Simulation summary

r2SCAN+rVV10 predicts that polar orthorhombic (Pca21) Hf0.5Zr0.5O2 with Ce on 6.25% of the cation sites (clamped to the polar phase's (001) plane at +1% biaxial strain, in its own lowest orientation, one quasi-random Hf15Zr15Ce2O64 cell) has a Bader charge of Ce (average) of 2.41 e, a Bader charge of Hf (average) of 2.73 e, a Bader charge of Zr (average) of 2.69 e and a Bader charge of O (average) of -1.35 e.